First-principles data

Q: What does PBEsol ΔSCF on r2SCAN+rVV10 geometries give for a C atom (in C8H11O2Si; bonded to 3 H and O; one of 2 alike) of the adsorbed product of the step O-H* + SiPh(OMe)3 → O-SiPh(OMe)2* + MeOH on low-cristobalite SiO2 (101) facet terminated by single silanols at 4.9/nm² (at a coverage of 0.61/nm²) (remark: not checked against measurements; the product may have lower forms)?
A: The C 1s CLS relative to the C bound to 3 H and O in gas-phase phenyltrimethoxysilane is 0.02 eV.

Q: What does r2SCAN+rVV10 give for the etch step PF3(g) → F (on 3 Sr and 1 Ti) + PF2 (on 1 O and 2 Sr), with the surface's Ti-O, Sr-O and Sr-O parted (PF3 breaking its P-F bond) on clean tetragonal SrTiO3(001) with SrO as the outermost layer (1.21 nm² surface cell) (remark: the saddle covers only a later part of the step; the saddle may be that of another motion)?
A: The difference in zero-point vibrational energy between the transition state and the separated reactants is 0.02 eV.

Task: estimate the CCSD(T)//ωB97X-D3(BJ) result for the gas-phase oxidative addition of HBr to PtCl2(CO) to form PtHBrCl2(CO) (remark: the same calculation in ωB97M-V missed its lab check on transition metals' reaction enthalpies).
Answer: ΔH of reaction at 298 K -29.8 kJ mol⁻¹

Q: What does r2SCAN give for an interface-adjacent O interstitial in the Al2SiO5/GaN(0001) heterostructure (0.0 Å into the amorphous Al2SiO5 from interface 2, the N face, (000-1), of GaN against Al2SiO5, bonded to 1 Al + 3 Ga at charge +2, bonded to 1 Ga + 2 Si at charge -2) (remark: one site in one model; a metastable level in HSE06; the same calculation in HSE06 missed its lab check)?
A: The E(0/-1) − EV, with EV of GaN is 2.14 eV and the E(-1/-2) − EV, with EV of GaN is 1.81 eV.

Q: What does ωB97M-V without VV10//ωB97X-D3(BJ) give for gaseous Sc(iPr)Cl2 (name: dichloro(isopropyl)scandium) (remark: not checked against measurements)?
A: The electronic contribution to the mean static polarizability is 14.9 Å³.

Q: What does PBEsol give for randomly placed Cu atoms on Ir sites in Ir (space group Fm-3m) (5.8 per 100 lattice sites)?
A: The RMS atomic displacement from lattice sites is 0.02 angstrom and the greatest principal strain in any simulation cell with respect to the perfect crystal of equal volume, uncertain by ≤2 points is 0.0 %.

Q: What does PBE0-D3(BJ)/SMD//B3LYP-D4 with 12 explicit outer waters give for the ligand substitution reaction [Rh(NH3)2(H2O)4]³⁺ + NH3 → [Rh(NH3)3(H2O)3]³⁺ + H2O in water (remark: the same calculation in ωB97M-V/SMD missed its lab check; the method's mean absolute error on like measurements is 3.3 log units)?
A: The log10 K_assoc at T = 25 °C is 9.1.

Q: What does rev-vdW-DF2 give for monolayer ZrS2 on a polar monolayer of α-In2Se3-type Al2Se3 (1×1 on 1×1 cells, the polar layer strained to fit, the polar layer's dipole towards ZrS2, which lies on its fourfold side) (remark: not checked against measurements; rough, as the gap is nearly or fully closed)?
A: The electrostatic potential offset of the upper vacuum from the lower vacuum is 0.873 V.

Q: What does PBEsol on r2SCAN geometries give for Ga on Zr's site in amorphous Zr41Si11N48 (mean over sites) (remark: not checked against measurements; a learned potential made the glass; some hops differ from the host atom's; sites were chosen for an easy hop of the host's atom)?
A: The binding energy to a neighboring Zr vacancy (positive = attractive) is -0.15 eV and the ΔQ relative to Zr self-diffusion (ΔEm − Eb, vacancy mechanism, Eb > 0 for attraction) is -0.96 eV.

Task: estimate the r2SCAN result for Mn substituting for Ni at the coincidence interface of NiAl(110) with Si-terminated 3C-SiC(111) (most stable site, one solute atom per 1.16 nm², matched at 10:14 surface cells, rotated by 10.9°, SiC strained by 1.4% and -0.6%) (remark: an idealized interface, with no sites tried inside the SiC).
Answer: distance from the Mn solute to the nearest C atom 2.39 angstrom, distance from the Mn solute to the nearest Al atom 2.56 angstrom, distance from the Mn solute to the nearest Si atom 2.58 angstrom, distance from the Mn solute to the nearest Ni atom 2.81 angstrom, q_Bader of the Mn solute -0.08 e and Hirshfeld magnetic moment of the Mn solute 3.12 μ_B

Q: What does HSE06 give for O vacancy near the amorphous La2O3/amorphous HfO2 interface (depth 5.8 Å in a-La2O3 from interface 2, site with 4 La bonds, Fermi level at the a-La2O3 valence-band maximum, referenced to O2 molecules) (remark: one site in one model; not converged with the cell's size; not checked against measurements)?
A: The defect formation energy in charge state +1 is 2.42 eV.

Task: estimate the RPBE on r2SCAN geometries result for Si on Sc's site in ScAl (space group Pm-3m) (remark: not checked against measurements; may not be converged with the cell's size).
Answer: Si impurity formation energy, referenced to bulk Si and bulk Sc 1.29 eV

Q: What does r2SCAN give for interstitial cobalt atom at a 30° Shockley partial dislocation in Ge (space group Fd-3m) (Burgers vector 1/6⟨112⟩, line along ⟨110⟩, glide plane (111), core structure: glide set, with its core atoms paired along the line, one defect per 16.1 Å of line) (remark: this method missed its lab check in Si)?
A: The defect–dislocation binding energy for q = +1, positive for attraction is 0.45 eV and the defect–dislocation binding energy for q = 0, positive for attraction is 0.71 eV.

Q: What does G0W0@ωB97X-D3(BJ)//ωB97X-D3(BJ) give for gaseous InMe(nPr) (name: methyl(propyl)indium) (remark: not checked against measurements)?
A: The binding energy of occupied level 7 counted down from the HOMO, degenerate levels counted once is 12.4 eV, the binding energy of occupied level 8 counted down from the HOMO, degenerate levels counted once is 12.9 eV, the binding energy of occupied level 9 counted down from the HOMO, degenerate levels counted once is 13.6 eV, the binding energy of occupied level 10 counted down from the HOMO, degenerate levels counted once is 13.8 eV, the binding energy of occupied level 11 counted down from the HOMO, degenerate levels counted once is 15.1 eV and the binding energy of occupied level 12 counted down from the HOMO, degenerate levels counted once is 15.6 eV.

Task: estimate the r2SCAN result for an O atom (bonded to 1 In and 3 Ga at 1.89 to 2.45 Å) in amorphous oxide of In and Ga in the atomic ratio 1:2 (quenched structure 7, no defects) (remark: such values missed their lab check; a learned potential made the glass).
Answer: nuclear quadrupole coupling constant C_Q of ¹⁷O 3.30 MHz and quadrupolar asymmetry parameter ηQ 0.74

Q: What does ωB97M-V//r2SCAN+rVV10 give for the etch step (*N)3Si(NH2) + HCl(g) → (*N)2SiCl(NH2) + *NH (HCl breaking the Si-N back bond) on amorphous Si3N4 with 4.3 NH2 and 4.3 NH per nm² (initial first coordination shell of one Si: four N neighbors at 1.73, 1.73, 1.79, 1.79 Å, in-plane cell area 1.16 nm²) (remark: not checked against measurements; a proton is already shared or passed in the adsorbed state; one patch of a glass that a learned potential made; one site of one small amorphous model; the surface is metastable, as it has a lower form)?
A: The adsorption energy of the reactant in the initial state, negative when bound is -1.26 eV.

Task: estimate the HSE06-D3(BJ)//r2SCAN+rVV10 result for the reaction Zr* + F* + Ga(NMe2)3(g) → Zr(NMe2)* + GaF(NMe2)2(g) at a top Zr atom (originally bonded to 6 F) on amorphous ZrF4 (1.39 nm² surface cell) (remark: not checked against measurements; one site of one small amorphous model).
Answer: reaction energy of the ligand's uptake -0.03 eV

Task: estimate the PBEsol ΔSCF on r2SCAN+rVV10 geometries result for a surface Ti atom (bonded to 5 N, and to C of the adsorbate; 0.1 Å below the adsorbate-free surface's top heavy atom; one of 4 alike) beside reacted CF (split into C (on N and Ti) and F (on Ti)) on clean TiN(100) surface (at a coverage of 0.86/nm²) (remark: its lab check passed, but had no case like this; its calibration, in a metal, may not carry over; other products may be lower).
Answer: Ti 2p3/2 binding energy (referenced to the Fermi level, calibrated to one measured line) 454.86 eV

Q: What does optB88-vdW//rev-vdW-DF2 give for the reaction Ni(tmeda)Cl2* + SiCl3* → Ni(tmeda)Cl* + SiCl4* on Ni/Si-terminated NiSi(010) (axes b < a < c) (tmeda: tetramethylethylenediamine) (remark: the same calculation in rev-vdW-DF2 missed its lab check)?
A: The activation energy Ea (reference: reactants adsorbed separately) is 1.49 eV.

Task: estimate the transition-state theory on r2SCAN+rVV10 result for the reaction Al-O + H2S → Al-SH + H-O of one molecule with one Al-O bond in a-LaAlO3 (one reaction site chosen for a low transition state: 1.73 Å bond, attacked Al 4-fold coordinated by O, leaving O linked to 2 Al and 1 La, making angles of 114° and 138° with the bond) (remark: not checked against measurements; a learned potential made the glass; other bonds change too; may be several orders of magnitude too high; the search is unsure in glasses with a metal; the attacked bond doesn't fully break; includes a lasting rearrangement of the glass; no tunnelling or back reaction).
Answer: log₁₀ of the pseudo-first-order rate constant per bond in s⁻¹, in equilibrium with gas at 1 bar and 25 °C -14.7

Task: estimate the r2SCAN on HSE06 geometries result for the complex formed by substitutional F on the O site and substitutional Hf on the La site in hexagonal La2O3 (space group P-3m1) (charge -1, spin 1/2, on the O site with 6 La at a mean 2.73 Å, about C1 symmetry, nucleus: Hf with 5 O at 2.04 to 2.13 Å, part of the defect, 4.2 Å from the atom with the most spin) (remark: the cell is far too small for this state).
Answer: Voronoi spin population of the atom 0.003 electrons

Task: estimate the HSE06 result for the complex formed by substitutional B on the C site and substitutional Be on the Si site in 4H-SiC (space group P63mc) (4H polytype, charge -2, spin 1/2, on the hexagonal site of Si and the quasi-cubic site of C, about Cs symmetry, nucleus: C with 3 Si at 1.84 to 1.85 Å and 1 Be at 1.85 Å, 3.11 Å from the atom with the most spin, mean of 2 alike).
Answer: ¹³C isotropic hyperfine parameter a_iso 14.2 MHz, anisotropic ¹³C HFC A_aniso (A∥ = A_iso + 2A_aniso) 3.90 MHz, Voronoi spin population of the atom 0.035 electrons, site-projected net spin of s character (PAW sphere) 0.003 electrons and net p-electron spin within the atom's projector augmented-wave sphere 0.018 electrons

Q: What does r2SCAN+rVV10//rev-vdW-DF2 give for the reaction Si2H6* + Cl* → SiH3SiH2* + HCl* on Si-terminated MnP-type RhSi(011) (axes b < a < c) precovered with 8.8 Cl per nm² (surface cell area 1.58 nm²) (remark: the same calculation in rev-vdW-DF2 missed its lab check on clean surfaces' barriers; the clean surface was searched harder than the layer; DFT didn't follow the whole path; it binds differently on the clean surface)?
A: The change in transition-state energy from the clean surface, with both energies relative to the gas is 1.17 eV.

Task: estimate the r2SCAN on HSE06 geometries result for substitutional Mn on the Hf site in hafnon (HfSiO4) (charge +2, spin 5/2, about Cs symmetry, nucleus: O with 1 Si at 1.63 Å and 2 Hf at 2.14 to 2.24 Å, 5.12 Å from the atom with the most spin, mean of 2 alike).
Answer: electric quadrupole interaction constant eQV_zz/h of O-17 -2.20 MHz and Voronoi spin population of the atom 0.068 electrons

Q: What does rev-vdW-DF2 with HSE06 band edges give for substitutional Gd on the Al site in Al8SbAs7 (space group F-43m) (site 16e of an ordered alloy, 4 As neighbours, ⟨d⟩ = 2.48 Å, all Δμ = 0 (elemental references)) (remark: the guest's 4f shell is frozen; not checked against measurements)?
A: The formation energy (EF = Eg/2) is -0.05 eV and the energetically most favorable charge state, Fermi level halfway between VBM and CBM is 0.00 e.

Q: What does r2SCAN ΔSCF on r2SCAN+rVV10 geometries give for a surface Hf atom (bonded to 6 O, and to N of the adsorbate; 1.1 Å below the adsorbate-free surface's top heavy atom; one of 2 alike) beside the adsorbed product of the step Hf(NMe2)3* → Hf(NMe2)2* + NMe2* (earlier: Hf(NMe2)4 dissociates at its bond to NMe2) on clean m-HfO2(-111) (at a coverage of 0.76/nm²) (remark: its lab check passed, but had no case like this; its calibration, in a metal, may not carry over; the product may have lower forms; less sure for a transition metal in a compound)?
A: The BE(Hf 4f7/2) relative to E_vac of the surface prior to adsorption (single-line experimental calibration) is 21.28 eV.

Q: What does PBE0-D3(BJ)//ωB97X-D3(BJ) give for gaseous CrO2(OH)(OtBu) (name: (tert-butoxo)(hydroxo)dioxochromium) (remark: not checked against measurements; the double hybrid and the other functionals disagree; the ion is at best metastable)?
A: The first adiabatic ionization energy is 9.61 eV.

Task: estimate the r2SCAN result for an ordered alloy with As on 1 of 8 P sites in InP (space group F-43m) (neutral In8P7As cell of symmetry F-43m) (remark: good to about 1 Å³).
Answer: (V_alloy − V_host) per As atom 5.1 Å³

Q: What does rev-vdW-DF2 give for atomic F on the Ru/Si-terminated CsCl-type RuSi(110) surface (1.4 F atoms/nm², most stable site) (remark: this method missed its lab check on pure metals)?
A: The reaction energy of HF(g) → F* + ½ H2(g), negative if exothermic is -0.90 eV.

Task: estimate the binary-encounter-Bethe (BEB) theory on G0W0 levels//ωB97X-D3(BJ) result for gaseous Ru(NH2)3 (name: triamidoruthenium) (remark: not checked against measurements).
Answer: electron-impact total ionization cross section (TICS) at 50 eV 15.7 Å², electron-impact total ionization cross section (TICS) at 70 eV 16.5 Å², electron-impact total ionization cross section (TICS) at 100 eV 16.0 Å², electron-impact total ionization cross section (TICS) at 200 eV 12.8 Å², electron-impact total ionization cross section (TICS) at 500 eV 7.62 Å² and electron-impact total ionization cross section (TICS) at 1000 eV 4.64 Å²

Task: estimate the LAK on r2SCAN geometries result for an In atom (bonded to 5 O; 3.80 Å from the defect) at an O vacancy holding one H (charge -1; as H on metal; the missing O was bonded to 2 In and 2 Zn; nearest metals Zn at 1.8 Å, Zn at 1.9 Å, In at 2.1 Å, In at 2.6 Å and Zn at 3.7 Å) in non-crystalline In–Ga–Zn oxide with [In]:[Ga]:[Zn] = 3:1:1 (remark: such values missed their lab check, which had only other elements; a learned potential made the glass; it may ionize in a larger cell; metals trap two of the electrons, and in HSE06 such forms are almost never as stable as charge +1).
Answer: C_Q (e²qQ/h) of ¹¹⁵In 116 MHz

Q: What does r2SCAN give for MgZnO2 (Pmc21) with Mo replacing 6.25% of the Zn atoms, i.e. 1.3×10²¹ Mo atoms per cm³ (ordered alloy, periodic array of neutral dopants, at the undoped r2SCAN lattice, site symmetry 1, no spin-orbit coupling) (remark: the same calculation in HSE06 missed its lab check; another form is close in energy, and other methods may prefer it; dopant states pin the Fermi level, so the carrier count is an estimate)?
A: The Fermi level position with respect to the valence band edge (EF − Ev) is 2.960 eV and the absorption-edge blueshift is 0.299 eV.